First-principles data

initially bare Si(100), with buckled dimers (p(2×2)), then modified (added HBr: 0.8 per nm²), recoil ejection of SiH from the surface, kick along the outward normal to the group SiH as a whole, which has 3 Si-Si bonds to the surface and whose Si lies 2.02 Å below the highest atom, 1.18 nm² cell at 0 K; r2SCAN molecular dynamics (remark: this method missed its lab check on differences between elements' cohesive energies); threshold recoil energy Eth 7.96 eV; recoil threshold energy normalised by the frozen-atom removal energy 1.19